Calculated properties

* lithium zinc nitride (LiZnN) (F-43m): GGA-PBE ρ 4.81 g/cc, E$_{hull}$ (compound itself excluded from the hull) -71 meV per atom, cohesive energy (E$_{coh}$) 2.92 eV per atom; vs experimental value: density = 4.61 g/cm³ (antifluorite type)
* InNi$_{2}$Y (Fm-3m): r²SCAN ρ 7.92 g/cc, E$_{hull}$ (compound itself excluded from the hull) 107 meV per atom, cohesive energy (E$_{coh}$) 4.31 eV per atom, density of states at the Fermi level 0.62 per eV per atom
* PdFeF$_{6}$ (P2/c): r²SCAN magnetic moment 0.00 μB per atom
* MgNiTc2O6 (R32): r2SCAN+U magnetic moment 0.00 μB per atom